DFT results

clean wurtzite ZnO(10-10), Cl atom (bonded to 3 Zn of the surface) of the adsorbed product of the step MoO2Cl* → MoO2* + Cl* (earlier: MoO2Cl2 dissociates at its bond to Cl), adsorbate coverage of 0.75 per nm² / PBEsol ΔSCF on r2SCAN+rVV10 geometries (remark: its lab check passed, but had no case like this; the product may have lower forms) / binding energy Eb of the chlorine 2p3/2 level with respect to the vacuum level of the surface without adsorbates (calibrated to one measured line): 204.44 eV
third transition state in the aqueous cleavage of the Si-N bond of Si(OH)3-N(CH3)2 (a cluster model of SiCN) by water (helped by H3PO4), 3 further explicit waters, etchant at 1 mol/L, associative path; at this point: Si-N breaks and H transfer / ωB97M-V/SMD//B3LYP-D4 / Si(central)–N(leaving) Wiberg index: 0.12 / IAO charge on the central Si atom: 1.92 e / IAO-derived partial atomic charge on the N being displaced: -0.51 e
dissociation step *B2 → 2 *B on the (111) facet of Al3Sc terminated by both Al and Sc / optB88-vdW//rev-vdW-DF2 (remark: not checked against measurements; the surface itself rearranges; an adsorbed atom has sunk below the surface) / ΔrE for separately adsorbed species: 0.88 eV
gaseous Zr(OtBu), name: (tert-butoxo)zirconium / CCSD(T)//ωB97X-D3(BJ) (remark: not checked against measurements) / vertical IE: 6.03 eV / IE_ad: 5.97 eV / EA (vertical): 0.21 eV / AEA: 0.33 eV / VDE of the anion: 0.47 eV
Zn-doped wurtzite GaN with 12.5% cation substitution and compensating N vacancies on 4.17% of N sites, stress-free, Ga42Zn6N46 SQS supercell, one configuration / r2SCAN+rVV10 / Q_Bader(Ga), mean: 1.66 e / Q_Bader(Zn), mean: 1.04 e / Q_Bader(N), mean: -1.65 e
free-standing (100)-oriented anatase TiO2 film (I41/amd, 8 cation layers thick), εxx = εyy = -2%, clean slab / one-shot HSE06 on r2SCAN+rVV10 orbitals and geometries (remark: not checked against measurements; one-shot gaps come out too wide in this compound; the k-mesh can miss a band edge) / electron affinity E_vac − EC (avg. of both sides): 3.95 eV / calculated energy band gap (counting any surface states): 4.12 eV
dissociative electron capture by gaseous TaO2F to give TaO2⁻ and atomic fluorine / PBE0-D3(BJ)//ωB97X-D3(BJ) (remark: not checked against measurements) / thermodynamic energy threshold E_thr at 0 K: 3.76 eV
antipolar Pbca Hf0.5Zr0.5O2 (001) slab in vacuum (6 cation layers), indexed on a 10.0 × 5.2 × 5.1 Å cell, Hf and Zr in alternate planes, in-plane lattice relaxed, with areas as cut, bare / one-shot HSE06 on r2SCAN+rVV10 orbitals and geometries (remark: not checked against measurements; the k-mesh can miss a band edge) / electron affinity measured from the bulk EC to the mean of the two surface vacuum levels: 2.27 eV
Ge–O bond cleavage in Ge(OH)3-OGeH3 (a cluster model of GeO2) by HF2⁻ in aqueous solution, associative pathway, 3 additional explicit waters, etchant concentration 1 mol/L / LC-ωPBE-D3(BJ)/SMD//B3LYP-D4 (remark: this method missed its lab check) / Δ‡G at 25 °C (greatest increase from the reactants or any preceding local minimum): 46.2 kJ/mol / log10 of the per-bond transition state theory rate in s⁻¹ at 25 °C in 1 M etchant: 4.7
parallel bilayer of SnSe2 on HfSe2 in AbC CaB stacking, site order bottom to top, uppercase = anion, coherently strained layers / rev-vdW-DF2 (remark: not checked against measurements) / potential step ΔV (upper minus lower vacuum): 75.8 mV
dissociation of adsorbed PtF5 into adsorbed PtF4 and an adsorbed F atom on Si-terminated PtSi(011) (axes b < a < c) / r2SCAN+rVV10//rev-vdW-DF2 (remark: the same calculation in rev-vdW-DF2 missed its lab check; the path may rise further; only an estimate, as no saddle converged; further bonds break past the saddle) / forward barrier Ea,fwd, referenced to the adsorbed reactant: 0.05 eV
RhH(CO)4 + HI → RhI(CO)4 + H2 TS (protolysis, gas phase), via the spin-singlet route / ωB97X-D3(BJ) / imag. freq. (abs. value): 424 cm^-1 / Rh–H bond length (additional bond between the reactants): 2.13 Å / MBO(Rh–H) for the additional bond between reactants 1 and 2: 0.18 / sum of Hirshfeld charges on the atoms of the first reactant: 0.50 e
lone Ir ad-atom directly on InAs(110), with no layer in between / rev-vdW-DF2 (remark: the same calculation in r2SCAN+rVV10 missed its lab check on barriers; the adatom is metastable, as it's lower once it enters or rearranges the surface; it may sink or react before it hops; it lies within the top layers, so is no ordinary adatom; probably depends on the cell's size) / minimum activation energy for surface diffusion by hopping: 0.591 eV
the aqueous cleavage of the Ge-N bond of Ge(OH)3-NHGeH3 (a cluster model of germanium oxynitride) by F⁻, 3 further explicit waters, etchant at 1 mol/L, associative path / r2SCAN-D4/SMD//B3LYP-D4 (remark: this method missed its lab check) / free energy of the pre-reaction complex with respect to the isolated reactants at 25 °C: 10.8 kJ/mol / ΔG_TS1 relative to the sum of the isolated reactants (Ge–F bond making, T = 25 °C): 24.4 kJ/mol / Gibbs free energy of the first intermediate (adduct) relative to the separated reactants at 25 °C: 8.3 kJ/mol / Gibbs free energy change from the isolated reactants to the second transition state (hydrogen transfer) at 25 °C: 27.9 kJ/mol / ΔG of the second intermediate vs. separated reactants (adduct, 25 °C): 27.6 kJ/mol / ΔG(INT3, adduct) vs. separated reactants at 25 °C: 18.7 kJ/mol
2H-MoSe2 (P63/mmc) with Ta on 3.12% of the Mo sites (5.0×10²⁰ cm⁻³), bulk layered crystal, periodic array of neutral dopants, at the undoped r2SCAN+rVV10 lattice, no spin-orbit coupling / LAK on r2SCAN+rVV10 geometries (remark: not checked against measurements) / energy of the conduction valley at 0.25 of the way from K to H relative to the band edge (undoped host): 0.172 eV / change on doping in the energy of the conduction valley at 0.25 of the way from K to H relative to the band edge: 0.002 eV / depth of the valence valley at K below the valence band edge (undoped host): 0.315 eV / change on doping in the depth of the valence valley at K below the valence band edge: -0.055 eV
aqueous-phase reaction of HF and CH3COOH with the silicon cluster model Si(SiH3)2(OH)-SiH3 that breaks the Si–Si bond, 3 extra explicit H2O, [preassociated etchant] = 1 M, associative mechanism / ωB97M-V/C-PCM//B3LYP-D4 (remark: this method missed its lab check; the change with temperature is unreliable) / decadic logarithm of the Eyring–Polanyi rate per bond in s⁻¹ at 80 °C with the pre-formed etchant complex at 1 mol dm⁻³: -2.8
hydroxylated monoclinic ZrO2(-111) with 4.5 bridging OH nm⁻², reaction HfCp2Cl2 → Hf(C5H5)2Cl* + Cl* (HfCp2Cl2 = dichlorobis(cyclopentadienyl)hafnium), surface cell area 1.33 nm² / optB88-vdW//r2SCAN+rVV10 (remark: not checked against measurements) / reaction energy from the separated reactants to the adsorbed products, with the surface annealed: -1.90 eV
amorphous phase of In-Ga-Zn-O with 3:1:2 cation stoichiometry, O atom (bonded to 3 In and 1 Ga at 1.88 to 2.42 Å), quenched structure 6, no defects / r²SCAN (remark: such values missed their lab check; a learned potential made the glass) / nuclear quadrupole coupling constant C_Q of ¹⁷O: 2.80 MHz / EFG asymmetry parameter η: 0.69
polar Pca2₁ orthorhombic HfO2, (001) layer biaxially strained by +3% / G0W0@r2SCAN on r2SCAN+rVV10 geometries (remark: not checked against measurements) / calculated energy band gap: 6.47 eV
β-gallium sesquioxide, N_i center, charge +3, atom: N with 3 O at 1.39 to 1.44 Å and 2 Ga at 2.29 to 2.30 Å, part of the defect / HSE06 ΔSCF on r2SCAN geometries (remark: such values missed their lab check; metastable, as the same atoms form a lower defect) / N 1s core-level shift with respect to N_O in the -1 charge state: 9.41 eV
amorphous SiO2 with 4.1 OH/nm², reaction Mo(CO)6 → Mo(CO)5* + CO at a full inhibitor layer of CF3COOH (bound by CF3COOH + OH* → C2O2F3* + H2O; 3.4 per nm²), surface cell area 1.45 nm² / HSE06-D3(BJ)//r2SCAN+rVV10 (remark: not checked against measurements; one patch of a glass that a learned potential made; the slab has a lower form) / adsorbed-product state energy with respect to the isolated reactants: 1.03 eV / energy of the separated products relative to the separated reactants: 1.18 eV
TiN(111), with a full layer of NH in the places of the next N versus amorphous HfO2 with 6.7 OH per nm², initial uptake of MoO2Cl2 after the inhibitor butanethiol (100 Pa; a layer with a one-molecule gap in each cell wherever it stays), precursor at 10 Pa / transition-state theory on r2SCAN+rVV10 (no better than guessing on published processes) (remark: this method missed its lab check on sticking probabilities; first steps on ideal surfaces, not a film's selectivity; one patch of a glass that a learned potential made; the limits are for a further step that takes 1 s or no time; this approach missed its lab check on selectivity) / lower limit of log10 of the uptake rate on NH-covered TiN over that on HfO2 (250 °C): -4.4 / upper limit of log10 of the uptake rate on NH-covered TiN over that on HfO2 (250 °C): -0.3
gas-phase dissociative ionization e⁻ + AlMe3(NHMe2) → AlMe3⁺ + HNMe2 + 2 e⁻ / r2SCAN-D4//ωB97X-D3(BJ) (remark: not checked against measurements) / thermodynamic energy threshold E_thr at 0 K: 9.85 eV
gas-phase dissociative electron attachment e⁻ + GaMe2(SiH3) → GaMe2⁻ + SiH3 / r2SCAN-D4//ωB97X-D3(BJ) (remark: not checked against measurements) / thermodynamic energy threshold E_thr at 0 K: 1.89 eV